Calculated properties

With r2SCAN+rVV10, we obtain for hexagonal antiperovskite Ba3SbN a magnetic moment of 0.00 μB/atom.
Calculations on Ti3Fe9Si4 (space group Cmmm) with DFT (r2SCAN) yield a magnetic moment of 0.25 μB/atom.